[r2SCAN meta-GGA] B1 C1 Sc1 (P63/mmc, #194): average Sc Bader charge = 1.35 e, average B Bader charge = 0.99 e, average C Bader charge = -2.33 e
[r2SCAN+rVV10] Zr2TeS3 (C2/m): average Zr Bader charge = 2.08 e, average Te Bader charge = -0.80 e, average S Bader charge = -1.12 e
[r2SCAN meta-GGA] Ru1 Sm3 (Pnma, #62): average Sm Bader charge = 0.78 e, average Ru Bader charge = -2.35 e
[r2SCAN meta-GGA] Ba3 Bi2 O9 Te1 (P-3c1, #165): average Ba Bader charge = 1.60 e, average Bi Bader charge = 1.94 e, average Te Bader charge = 3.35 e, average O Bader charge = -1.34 e
[r2SCAN meta-GGA] Pt7 Zr1 (I4/mmm, #139): average Zr Bader charge = 1.96 e, average Pt Bader charge = -0.28 e
[r2SCAN+rVV10] C11H9N5O (P21, #4): average C Bader charge = 0.49 e, average H Bader charge = 0.15 e, average O Bader charge = -1.25 e, average N Bader charge = -1.10 e
[r2SCAN+rVV10] Ag2GeTe4 (I-42m): average Ag Bader charge = 0.09 e, average Ge Bader charge = 0.42 e, average Te Bader charge = -0.15 e
[r2SCAN+rVV10] K1 S2 Se1 Si1 Tl1 (C2/m, #12): average K Bader charge = 0.84 e, average Tl Bader charge = 0.58 e, average Si Bader charge = 2.57 e, average Se Bader charge = -1.19 e, average S Bader charge = -1.40 e